Task: estimate the B2GP-PLYP-D3(BJ)//ωB97X-D3(BJ) result for the gas-phase ion-pair formation e⁻ + TeCl(OSiMe3) → Te(OSiMe3)⁺ + Cl⁻ + e⁻ (remark: not checked against measurements).
Answer: thermodynamic threshold energy at 0 K 6.96 eV